Formula  Symmetry  System  Theory  Remark  Result
an adlayer of atomic Cl on Ni(111)  -  0.85 nm² cell  r²SCAN+rVV10//rev-vdW-DF2  not checked against measurements; lies above a mixture of thinner and denser layers in rev-vdW-DF2  mean formation energy per adsorbate at 11.8 per nm², against Cl2(g) -1.66 eV
3C-SiC  F-43m  silicon monovacancy adjacent to a carbon monovacancy, 3C polytype, charge 0, spin 1, about C3v symmetry, nucleus: Si with 4 C at 1.88 to 1.89 Å, 4.65 Å from the atom with the most spin, mean of 3 alike  PBEsol on HSE06 geometries  the isotropic part lacks core polarization  isotropic HFCC of ²⁹Si -1.79 MHz; silicon-29 dipolar hyperfine coupling constant (A∥ − A_iso)/2 -0.35 MHz
the reaction AlH(Cp)* → Al(Cp)* + H* on Al/Sc-terminated Al3Sc(111)  -  -  harmonic transition-state theory on r²SCAN+rVV10//rev-vdW-DF2  the same calculation in rev-vdW-DF2 missed its lab check on barriers  log10 k_fwd (s⁻¹) at 200 °C 11.1; log10 k_fwd (s⁻¹) at 300 °C 11.5; log10 k_fwd (s⁻¹) at 400 °C 11.8; log10(k_rev/s⁻¹) at 300 °C, per site at unit coverages 9.2
gas-phase ion-pair formation e⁻ + AlMe(CF3) → AlMe⁺ + CF3⁻ + e⁻  -  -  PBE0-D3(BJ)//ωB97X-D3(BJ)  not checked against measurements  thermodynamic threshold (T = 0 K) 8.02 eV
hexagonal Zr  P63/mmc  titanium impurity atoms dissolved  RPBE on r²SCAN geometries  the same calculation in r2SCAN missed its lab check on differences between solutes  equilibrium Ea for diffusion via vacancies, from the ground-state site 2.88 eV
c-Si (Fd-3m) containing 1.5×10²¹ Bi atoms per cm³ on lattice sites (3.12 at.%)  -  neutral dopants arranged periodically, fixed undoped r2SCAN cell, without spin-orbit interaction  LAK on r²SCAN geometries  not checked against measurements  Fermi level referenced to the CBM in the charged, jellium-compensated undoped cell with as many conduction electrons 0.341 eV
orthorhombic TiSi2  Fddd  platinum substituting for titanium  r2SCAN  -  q_Bader(Pt) -1.20 e; atomic magnetic moment of platinum 0.0 μ_B; relaxation volume ΔV_rel -1.5 Å3; closest Pt-Si contact 2.57 angstrom; closest Pt-Ti contact 3.20 angstrom
HF attack on a Ge(OH)2F-OSiH3 cluster representing oxidized SiGe with Ge–O bond rupture in aqueous medium  -  3 extra explicit H2O, [etchant] = 1 M, associative pathway  ωB97M-V/SMD//B3LYP-D4  this method missed its lab check  electronic complexation energy (reactant complex minus separated reactants) -39.0 kJ mol⁻¹; electronic energy ΔE of transition state 1 (hydrogen transfer and Ge–F bond formation) referenced to the free reactants -40.2 kJ mol⁻¹; ΔEel (separated reactants → INT1 adduct) -76.4 kJ mol⁻¹; electronic energy of the second transition state relative to the separated reactants (Ge-O forms and H transfer) -41.8 kJ/mol; ΔEel(separated reactants → adduct IM2) -73.0 kJ mol⁻¹; ΔEel for separated reactants → TS3 (2 H transferred) -42.7 kJ mol⁻¹
hexagonal ZnO  P63mc  IDB*-type inversion domain boundary on the (10-10) plane, image separation of 31 Å  HSE06 on r²SCAN geometries  not checked against measurements; a shift away from the gap comes only from the repetition  computed band-gap shrinkage 0.006 eV; valence band maximum relative to that of the perfect crystal 0.018 eV; conduction band offset relative to the perfect crystal (positive upward) 0.013 eV
atomic Cl adsorbed on bare Al(111)  -  coverage 0.91 per nm²  r²SCAN+rVV10  some Bader basins are ill defined  net Bader charge of the adsorbate -0.85 e
two-atom system of uncharged Na and Tl in free space  -  energetically lowest electronic state obtained  scalar-relativistic r²SCAN  -  energy difference ΔE between the second-lowest and lowest electronic configurations found at a separation of 0.9 Å 0.28 eV; energy difference ΔE between the second-lowest and lowest electronic configurations found at a separation of 1 Å 0.11 eV; energy difference ΔE between the second-lowest and lowest electronic configurations found at a separation of 1.1 Å 0.87 eV; energy difference ΔE between the second-lowest and lowest electronic configurations found at a separation of 1.2 Å 0.65 eV; energy difference ΔE between the second-lowest and lowest electronic configurations found at a separation of 1.3 Å 0.51 eV; energy difference ΔE between the second-lowest and lowest electronic configurations found at a separation of 1.4 Å 0.41 eV
HCl adsorbed on hydroxylated anatase TiO2(001), with 4.7 terminal OH per nm²  -  coverage 0.78 per nm², intact  ωB97M-V//r²SCAN+rVV10  not checked against measurements; the real surface's reconstruction is left out  adsorbate binding energy Eb (more negative = stronger binding) -0.38 eV
amorphous InGaZnO4 quenched at 270 K/ps  -  H atom (of a hydroxyl; nearest O at 0.989 and 1.73 Å; its O has Ga at 1.92 Å (which has 4 O), Zn at 2.17 Å (4 O), In at 2.19 Å (6 O)) at interstitial H (charge +1; as a hydroxyl; nearest metals Ga at 2.4 Å, Zn at 2.6 Å, Ga at 2.6 Å, In at 2.7 Å and In at 2.7 Å)  r2SCAN  such values missed their lab check, which had only other elements; a learned potential made the glass  ²H quadrupole coupling constant C_Q 0.219 MHz; quadrupolar asymmetry 0.00
Al(CH3)2Cl(a) → Al(CH3)Cl(a) + CH3(a) at the Al-terminated Al3Ta(110) surface  -  -  RPBE//rev-vdW-DF2  this method puts whole depositions too far uphill  ΔEr (each adsorbed species calculated separately) 0.09 eV
MoSi2(10-11) surface reaction SiBr2N(CH3)2* → SiBrN(CH3)2* + Br* (hexagonal crystal structure, Si-terminated slab)  -  -  rev-vdW-DF2  this method missed its lab check  Ea from the adsorbed reactant 0.15 eV
AlCpI2 adsorbed on Al/Ir-terminated IrAl(110)  -  -  r²SCAN+rVV10//rev-vdW-DF2  the same calculation in rev-vdW-DF2 missed its lab check; some starts fell apart, so it may be short-lived  adsorption energy ΔE_ads (exothermic negative) -4.10 eV; formation energy referenced to solid Al and gas-phase CH4, HI and H2 0.34 eV